| formula | case | method | remark | energy change from the stoichiometric interface (relative to F2 at 0 K, uncorrected) [eV per F added] |
|---|---|---|---|---|
| ferroelectric orthorhombic (Pca2_1) Hf0.5Zr0.5O2(001) sandwiched between RuAl(110) electrodes under short-circuit conditions | 8 cation planes thick, ordered alloy, CsCl-type RuAl strained to fit the film, abrupt single-domain model, polarization counted from cubic fluorite, with 1/2 F added for each outermost cation at its top interface, polarized toward the top interface | spin-polarized r²SCAN+rVV10 on geometries relaxed without spin | not checked against measurements; includes any change in the interface's reconstruction | -4.43 |